Simulation summary

Q: What does GLLB-SC give for Na$_2$AgTlF$_6$ (space group R3)?
A: The electron band mass is 0.74 m_0.

Task: estimate the DFT-PBEsol result for TlMnF3 (space group Pm-3m) (+1% uniaxial strain along [001]) (remark: doubtful).
Answer: electron band mass 0.48 m_0

Q: What does TASK give for Ca3LaNP2 (space group Immm)?
A: The electron band mass is 0.40 m_0.

Task: estimate the DFT-HSE06 result for ordered Sr$_2$AsCl$_{0.5}$Br$_{0.5}$ (space group P$\bar{1}$).
Answer: electron band mass 0.39 m_0

Task: estimate the DFT-HSE06 result for Mg6SnO8 (space group Fm-3m) (remark: doubtful: the pseudopotential, basis or grid may have caused an error).
Answer: electron band mass 0.35 m_0

Q: What does LDA+U give for H$_4$MnO$_2$Cl$_2$ (space group C2/m) (-1.5% uniaxial strain along [001]) (remark: not the ground state)?
A: The electron band mass is 0.42 m_0.

Q: What does DFT-PBEsol give for ordered Sn$_{0.5}$Ge$_{0.5}$S$_{0.5}$Te$_{0.5}$ (space group Pm) (+3% uniaxial strain along [010])?
A: The electron band mass is 0.22 m_0.

Task: estimate the DFT (LDA) result for C$_{28}$H$_{22}$O$_2$S$_4$ (space group P2$_1$/c) (at 1.5 GPa).
Answer: electron band mass 1.93 m_0

Q: What does DFT-r2SCAN give for Cs$_2$TaOBr$_5$ (space group I4mm) (remark: doubtful)?
A: The electron band mass is 1.38 m_0.

Q: What does DFT-r2SCAN give for ordered Mg$_{0.5}$Zn$_{0.25}$Cd$_{0.25}$O (space group C2/m)?
A: The electron band mass is 0.27 m_0.

Q: What does DFT-PBEsol give for B2PAs (space group I-42d) (+1.6% uniaxial strain along [001], other dimensions held)?
A: The electron band mass is 0.30 m_0.

Q: What does DFT-PBEsol give for ZnAl2O4 (space group P-42m)?
A: The electron band mass is 0.35 m_0.

Q: What does DFT-r2SCAN give for marcasite FeS2 (space group Pnnm) (+1.2% uniaxial strain along [010])?
A: The electron band mass is 1.54 m_0.

Q: What does DFT-HSE06 give for CaO$_2$ (space group Pa$\bar{3}$) (remark: doubtful)?
A: The electron band mass is 2.59 m_0.

Q: What does DFT (LDA) give for LuGaB$_2$O$_6$ (space group R$\bar{3}$)?
A: The electron band mass is 0.61 m_0.

Task: estimate the v2-sregTM result for C$_5$H$_{12}$Se$_4$ (space group I$\bar{4}$) (remark: doubtful).
Answer: electron band mass 1.21 m_0